formula; space group; system; theory; remark; result
the reaction CoCl2(g) + CH3OH(g) → Co(s) + HCHO(g) + 2 HCl(g); -; -; RPBE//rev-vdW-DF2; this method missed its lab check, putting depositions too far uphill; "E_elec(products) − E_elec(reactants) 0.15 eV; reaction free energy ΔG(T = 200 °C, p_i = 1 bar for each gas) -0.54 eV; reaction free energy ΔG(T = 300 °C, p_i = 1 bar for each gas) -0.63 eV; reaction free energy ΔG(T = 400 °C, p_i = 1 bar for each gas) -0.72 eV"
non-crystalline In–Ga–Zn oxide with [In]:[Ga]:[Zn] = 4:1:1; -; O atom (bonded to 2 Ga and 1 Zn at 1.93 to 2.02 Å), pristine, quenched model 1; LAK on r2SCAN geometries; "such values missed their lab check; a learned potential made the glass"; ¹⁷O QCC (C_Q) 3.46 MHz
pristine Ru(0001); -; "reaction Ru(tmm)(CO)3 → C7H5O3Ru* + H* (by C-H scission; Ru(tmm)(CO)3 = tricarbonyl(trimethylenemethane)ruthenium) at a full inhibitor layer of hexanethiol (bound by HexSH → C6H13S* + ½ H2; 5.7 per nm²), cell footprint 1.57 nm², gas pressure set to 10 Pa"; transition-state theory on optB88-vdW//r2SCAN+rVV10; "not checked against measurements; from a constrained structure, not a true saddle; the inhibitors move aside, over an unknown barrier; with estimated vibrations"; log10 of the forward rate constant from the adsorbed state (s⁻¹) at 250 °C -31.1
hexagonal 2H-MoSe₂ (P63/mmc) with Se sites 2.08% occupied by Cl (6.7×10²⁰ dopants/cm³); -; bulk layered compound, periodic impurities in the neutral charge state, lattice vectors from r2SCAN+rVV10 before doping, SOC off; LAK on r2SCAN+rVV10 geometries; "the same calculation in HSE06 missed its lab check; the sampled k-points may miss some valleys"; "optical mass of the pristine host at the same free-electron density with compensating jellium 0.679 m_e; unscreened ħω_p (undoped host, same electron count, jellium background) 1.17 eV"
bixbyite In2O3; Ia-3; Pd on In's site, S6-symmetric In site, charge +1, no free-carrier scattering, 1e20 defects/cm³, 300 K, relaxation-time approximation; r2SCAN + T-matrix and Boltzmann transport; "this method missed its lab check on dopants that give free carriers; the defect's scattering is probably a little low"; "phonon frequency f_50 at 50% of the accumulated κ_ph 1.5 THz; phonon mean free path (MFP) at which cumulative κ reaches 50% of the total 120 nm"
Sr-substituted polar orthorhombic HfO₂ with Sr on 3.12% of cation sites and 1.56% of the O sites vacant to compensate it; -; 0 GPa, Hf₃₁SrO₆₃ quasirandom supercell, single configuration, single domain, 1-axis on the long axis, 3-axis on the polarization vector as defined from cubic fluorite; DFT-LDA; not checked against measurements; "piezoelectric stress constant e33 -1.46 C/m2; piezoelectric stress constant e31 -1.16 C/m2; piezoelectric stress constant e32 -1.45 C/m2; piezoelectric stress constant e15 -0.15 C/m2; piezoelectric stress constant e24 0.63 C/m2"
dissociation of adsorbed SiH₂CH₃ into adsorbed SiHCH₃ and an adsorbed H atom on Si-terminated PtSi(011) (axes b < a < c); -; -; harmonic transition-state theory on rev-vdW-DF2; this method missed its lab check on barriers; "log10 of the rate constant of the forward reaction in s⁻¹ at 200 °C 5.6; log10 of the rate constant of the forward reaction in s⁻¹ at 300 °C 6.7; log10 of the rate constant of the forward reaction in s⁻¹ at 400 °C 7.5; log10 of the reverse reaction rate per site in s⁻¹ at unit coverages and 300 °C 5.0"
hydroxylated α-Al2O3(0001), with 15.3 bridging OH per nm²; -; "Si atom (in Cl5Si2; bonded to 2 Cl and Si, and to 3 O of the surface) of the adsorbed product of the step O-H* + Si2Cl6 → O-Si(SiCl3)Cl2* + HCl (SiCl3 = trichlorosilyl), coverage 0.73 per nm²"; r2SCAN on r2SCAN+rVV10 geometries; the product may have lower forms; "ground-state Bader charge of Si 2.72 e; Si Bader charge (core-hole state, incl. hole charge) 1.90 e; change in adsorbate Bader electron population from the ground state to the core-hole state (overestimates electron transfer) 0.47"